According to PBE+D3(BJ), the (110) carbon surface (Fd-3m) (H-passivated thin film, t = 3.8 Å) (remark: doubtful: it includes the strain energy of another functional's geometry) has an excess energy per unit surface area vs. the bulk and free H₂ molecules of -0.615 J/m^2. According to SevenNet-l3i5 (machine-learned potential), the (110) 3C-silicon carbide surface (H-passivated thin film, t = 9.2 Å) has an excess energy per unit surface area vs. the bulk and free H₂ molecules of -0.167 J/m^2. According to PET-OMAD-S (machine-learned potential), the (0001) hexagonal diamond tin surface (P6₃/mmc) (H-passivated thin film, t = 11.4 Å) has an excess energy per unit surface area vs. the bulk and free H₂ molecules of 0.412 J/m^2. At the DFT (PBEsol) level, the (010) SnSi₂Ge₃ surface (Cm) (H-passivated thin film, t = 6.1 Å) shows an excess energy per unit surface area vs. the bulk and free H₂ molecules of 0.292 J/m^2. At the DFT (PBEsol) level, the (0001) SiGe surface (R-3m) (H-passivated thin film, t = 19.2 Å) shows an excess energy per unit surface area vs. the bulk and free H₂ molecules of 0.278 J/m^2. According to DFT (PBE), the (11-20) lonsdaleite germanium surface (H-passivated thin film, t = 6.1 Å) has an excess energy per unit surface area vs. the bulk and free H₂ molecules of 0.321 J/m^2. According to DFT (PBEsol), the (110) diamond cubic silicon surface (Fd-3m) (H-passivated thin film, t = 5.8 Å) has an excess energy per unit surface area vs. the bulk and free H₂ molecules of 0.178 J/m^2. At the DFT (PBE) level, the (0001) surface of SnGe (R-3m) (7.2 Å film, hydrogen-capped) shows an excess energy per unit surface area vs. the bulk and free H₂ molecules of 0.408 J/m^2.